HSE run on zinc blende gallium(III) arsenide [F-43m, No. 216], complex of a vacant gallium site and a silicon atom occupying a gallium lattice site (Va_Ga–Si_Ga), charge 0, spin 1, about C1 symmetry, nucleus: As with 3 Ga at 2.44 to 2.46 Å, 3.91 Å from the atom with the most spin (remark: the ground state is unsure) finished: ⁷⁵As nuclear quadrupole coupling constant = 95.2 MHz, EFG asymmetry parameter η = 0.09, spin-up minus spin-down electron count in the atom's Voronoi cell = 0.510 electrons, integrated s spin density inside the atomic PAW sphere = 0.020 electrons, site-projected net spin of p character (PAW sphere) = 0.254 electrons